[r²SCAN on HSE06 geometries] wurtzite GaN [P63mc], Li on Ga's site, charge -1, spin 1/2, about C3v symmetry, nucleus: N with 3 Ga at 1.88 to 1.90 Å and 1 Li at 1.96 Å, 3.44 Å from the atom with the most spin, mean of 3 alike (remark: in a test radical the isotropic part was over 25% off the all-electron value): a_iso(¹⁴N) = 3.00 MHz, ¹⁴N anisotropic hyperfine constant b (A∥ = a + 2b) = 1.83 MHz
[PBEsol on HSE06 geometries] beta-Si3N4 [P63/m], Ge on N's site, charge -2, spin 1/2, on the N site with 3 Si at a mean 1.74 Å, about Cs symmetry, nucleus: N with 3 Si at 1.74 to 1.75 Å, 2.67 Å from the atom with the most spin (remark: this charge is never the stable one): a_iso(¹⁴N) = 1.63 MHz, ¹⁴N anisotropic hyperfine constant b (A∥ = a + 2b) = 0.91 MHz, ¹⁴N NQCC = -1.91 MHz, spin-up minus spin-down electron count in the atom's Voronoi cell = 0.032 electrons
[DFT-HSE06] Si₂N₂O [#36], interstitial H, charge 0, spin 1/2, about Cs symmetry, nucleus: N with 3 Si at 1.72 to 1.73 Å, 2.55 Å from the atom with the most spin, mean of 2 alike (remark: this charge is never the stable one): a_iso(¹⁴N) = 5.94 MHz, ¹⁴N anisotropic hyperfine constant b (A∥ = a + 2b) = 1.90 MHz, ¹⁴N NQCC = -2.24 MHz, asymmetry parameter η = 0.05, spin-up minus spin-down electron count in the atom's Voronoi cell = 0.030 electrons, s-orbital spin population in the atom's PAW sphere = 0.002 electrons